compound; space group; case; functional; remark; result
pentavanadium octasulfide; C2/m, No. 12; -; r2SCAN; -; "vibrational Helmholtz energy A_vib at 50 K 47 meV/atom; vibrational Helmholtz energy A_vib at 100 K 45 meV/atom; vibrational Helmholtz energy A_vib at 200 K 34 meV/atom; vibrational Helmholtz energy A_vib at 298 K 14 meV/atom; vibrational Helmholtz energy A_vib at 600 K -87 meV/atom; vibrational Helmholtz energy A_vib at 1000 K -280 meV/atom"
HoTlSe₂; R3̄m, No. 166; n-type conduction; r2SCAN with spin–orbit coupling; -; maximum PF/τ at room temperature with a Seebeck coefficient of at least 100 μV/K in magnitude 21 ×10¹⁰ W/(m K² s)
Ru₇B₃; P6₃mc, No. 186; -; r2SCAN; -; "superconducting transition temperature for μ* = 0.10 14 K; superconducting transition temperature for μ* = 0.16 9.6 K"
HgMg₂Te₃; Cc, No. 9; hole transport; r2SCAN with spin–orbit coupling; -; "S at carrier concentration 1e+18 cm⁻³ and T = 900 K 667 μV/K; S at carrier concentration 1e+19 cm⁻³ and T = 900 K 469 μV/K; S at carrier concentration 1e+20 cm⁻³ and T = 900 K 275 μV/K; S at carrier concentration 1e+21 cm⁻³ and T = 900 K 105 μV/K"
AuAg₃O₂; R3̄m, No. 166; -; r2SCAN; -; static relative permittivity 9.0
AlScCO; P6₃mc, No. 186; -; r2SCAN; -; "maximum longitudinal piezoelectric modulus e 1.49 C/m2; maximum d_33 over all directions 5.2 pC/N; maximum shear piezoelectric charge constant 6.1 pC/N; magnitude of the hydrostatic piezoelectric strain constant 0.7 pC/N; maximum longitudinal piezoelectric voltage coefficient 40.6 mV m/N; highest thickness coupling coefficient k_t² 4.8 %"
potassium nickel(IV) periodate; P312, No. 149; -; r2SCAN with spin–orbit coupling; The holes are so heavy that they may hop rather than move in bands, which the calculation assumes; "Seebeck coefficient S_a of the undoped material at 900 K -297 μV/K; intrinsic c-axis thermopower at 900 K -125 μV/K"
Al₂GaScO₆; C2/c, No. 15; n-type conduction; HSE06 with spin–orbit coupling; -; "maximum PF/τ at 600 K with a Seebeck coefficient of at least 100 μV/K in magnitude 8.2 ×10¹⁰ W/(m K² s); maximum PF/τ at 900 K with a Seebeck coefficient of at least 100 μV/K in magnitude 17 ×10¹⁰ W/(m K² s)"